DFT results

GaB$_{3}$As$_{3}$Sb in #156 by PET-OMAD-S (machine-learned potential) -> volume 17 Å3/atom
ordered Sn$_{0.5}$Ge$_{0.5}$O$_{2}$ in #119, pressurized to 10 GPa by DFT-r2SCAN -> unit-cell parameter a 3.810 Å, c-axis lattice parameter 9.472 Å, D$_{calc}$ 6.168 g/cc, average nearest-neighbor distance ⟨d$_{NN}$⟩ 1.893 Å, minimum first-shell coordination distance d$_{min}$ of O 1.843 Å, maximum first-shell O–neighbour separation r$_{max}$ 2.076 Å
ordered GaTe$_{0.5}$S$_{0.5}$ in #164, +2.25% shear deformation between [1-100] and [0001] by r²SCAN+D3(BJ) (remark: without LO-TO splitting) -> highest Γ-point phonon frequency 313 cm⁻¹
CsO$_{4}$Br in #216 by DFT-PBEsol -> compression modulus 12 GPa
Sn$_{2}$PtS$_{4}$Se$_{2}$ in #156 by HSE06+D3(BJ) -> calculated band gap 0.8 eV
Mg2HgO3 in C2/c by PET-OMat-S+D3(BJ) (machine-learned potential) -> isotropic shear modulus μ (Hill approximation) 57.26 GPa, Young's modulus (Voigt–Reuss–Hill average) 150.6 GPa, Poisson's ratio (Hill) 0.315, polycrystalline P-wave velocity 5.390 km/s, transverse wave speed c$_{T}$ in a polycrystalline solid 2.801 km/s, elastic-constant Debye temperature T$_{D}$ 416.2 K
Ta$_{2}$NiIrPt$_{2}$Zn$_{2}$ in #21, +1.6% biaxial strain parallel to (001), zero out-of-plane strain by DFT-r2SCAN -> lowest ω$_{opt}$(Γ) (< 0 if imaginary) 63.15 cm⁻¹
Ca$_{2}$InO$_{3}$F in #129 by DFT-PBEsol (remark: without LO-TO splitting) -> highest Γ-point phonon frequency 689 cm⁻¹
GeCSi$_{6}$ in #6 by HISS -> maximum phonon frequency at Γ (simulation cell) 728.6 cm⁻¹, E$_{mix}$ (ref. GeSi$_{3}$ and CSi$_{3}$, both P2/m) 15.64 meV/atom
Cs$_{2}$AgAuTiS$_{4}$ in #21 by TASK -> directionally averaged hole effective mass (harmonic mean) 0.771 m_e
TiTaMnNi in #216, cell parameters taken from TiTaMnIr by DFT-r2SCAN -> lowest ω$_{opt}$(Γ) (< 0 if imaginary) 170.8 cm⁻¹
Al$_{3}$B$_{2}$As$_{5}$ in #44, (100)-plane biaxial strain: -1.5% by rev-vdW-DF2 -> calculated band gap 0.6 eV
TaMoS$_{3}$Se in #156 by SCAN+rVV10 -> E$_{f}$ -1.0 eV per atom
HfSn3SSe7 in P3m1, +1.2% biaxial strain in the (0001) plane by HSE06+D3(BJ) -> calculated minimum direct energy gap 1.663 eV, strain energy E$_{s}$ 3.089 meV/atom, mean in-plane stress (negative in compression) 1.681 GPa
CoMn3Ni4 in P4/mmm by MACE-MPA-0 (machine-learned potential) (remark: not the ground state) -> isotropic shear modulus μ (Hill approximation) 85.80 GPa, Young's modulus (Voigt–Reuss–Hill average) 211.7 GPa, C11 238.6 GPa, C12 7.27 GPa, C13 128.2 GPa, C33 273.8 GPa
cubic vacancy-ordered double perovskite rubidium hexaiodotellurate by DFT-r2SCAN -> volume 45 Å3/atom
Ni$_{2}$AuIn$_{2}$ in #156 by PET-OMat-S (machine-learned potential) -> isotropic shear modulus μ (Hill approximation) 32.73 GPa, Young's modulus (Voigt–Reuss–Hill average) 88.95 GPa, C11 146.4 GPa, C12 97.09 GPa, C13 64.69 GPa, C33 200.0 GPa
AlVO4 in Cmcm by AM05 -> directionally averaged hole effective mass (harmonic mean) 1.868 m_e
Ca$_{5}$As$_{8}$ in #12 by PET-OMAD-S+D3(BJ) (machine-learned potential) -> E$_{f}$ -0.8 eV per atom
Ba$_{2}$CaAl$_{2}$As$_{4}$ in #12 by DFT-PBEsol -> volume 26 Å3/atom
KLiNb$_{2}$O$_{6}$ in #160 by MACE-MPA-0 (machine-learned potential) -> lowest ω$_{opt}$(Γ) (< 0 if imaginary) -33.67 cm⁻¹
Pb$_{2}$SiGe$_{2}$ in #8 by PET-OMat-S (machine-learned potential) -> lowest ω$_{opt}$(Γ) (< 0 if imaginary) 11.81 cm⁻¹
ordered ZnTe$_{0.5}$Se$_{0.5}$ in #115 by DFT-HSE06 -> calculated band gap 1.9 eV; vs measured: ZnTe0.5Se0.5 (alloy, F-43m): band gap 2.3 eV
MnMoCo$_{2}$ in #123 by DFT-PBEsol -> net magnetization 0.3 Bohr magnetons per atom